compound; space group; theory; remark; mean density of states in a window of roughly ±0.2 eV centred on EF [states/eV per atom]
Cd1 Pb1 Te2; P4/mmm; DFT-PBE; doubtful; 0.213